Computed values

## Ni3Pt in R-3m, #166, +1.5% shear strain between [1-100] and [0001]
vdW-DF2 results
near-Fermi-level density of states (DOS, window half-width ≈ 0.2 eV): 1.696 states/eV per atom
average Fermi velocity: 2.469 10⁵ m/s
spin polarisation near the Fermi level: -75.77 %
largest atomic spin magnetic moment: 0.706 μB
strain energy: 0.582 meV atom⁻¹
shear stress σ_s: 0.906 GPa

## Sn3CoRe2 in Cmmm, #65, on the lattice of Mn2CoSn3
PBEsol+SOC results
remark: doubtful: the result may owe much to the strain of another method's geometry
near-Fermi-level density of states (DOS, window half-width ≈ 0.2 eV): 1.016 states/eV per atom
largest atomic spin magnetic moment: 0.730 μB

## ordered Hf0.5Zr0.5Mo in Fm-3m, #225
HSE06 hybrid DFT results
remark: doubtful: the average over energy may be far from the value at the Fermi level itself, and can even change the other way
near-Fermi-level density of states (DOS, window half-width ≈ 0.2 eV): 1.446 states/eV per atom

## ZrCoPtZn in F-43m, on the lattice of ZrCoNiZn
r2SCAN meta-GGA results
near-Fermi-level density of states (DOS, window half-width ≈ 0.2 eV): 0.282 states/eV per atom
average Fermi velocity: 4.954 10⁵ m/s
spin polarisation near the Fermi level: 88.32 %
largest atomic spin magnetic moment: 1.257 μB